DFT results

| compound | space group | theory | E_form [eV/atom] |
|---|---|---|---|
| hexagonal Co6NbTi | P-6m2, no. 187 | PBE | -0.17 |